First-principles data

[GGA-PBEsol] Pr2MnN2Cl2 in I4/mmm: ρ = 6.348 g cm⁻³, mean nearest-neighbour distance = 2.350 Å, a = 3.863 Å, c-axis lattice parameter = 15.28 Å, ⟨d⟩ from the Pr site to its 4 NNs = 2.478 Å